amorphous InGaZnO4 of low density (5.24 g/cm³), Zn atom (bonded to 4 O; 3.66 Å from the defect) at an O vacancy holding one H (charge +1; as H on metal; the missing O was bonded to 1 In, 1 Ga and 1 Zn; nearest metals Zn at 1.9 Å, In at 2.2 Å, Zn at 2.7 Å, Ga at 2.9 Å and In at 3.2 Å) by HSE06 on r²SCAN geometries (remark: such values missed their lab check; a learned potential made the glass) -> QCC C_Q for Zn-67 -27.6 MHz